Calculated properties

Si substituting for Ti at the Σ5 (310)[001] symmetric tilt boundary in rocksalt TiN, A = 0.57 nm² per solute; r²SCAN (remark: not checked against measurements); solute segregation energy to the energetically preferred site from a substitutional site in bulk TiN (negative if bound): -0.46 eV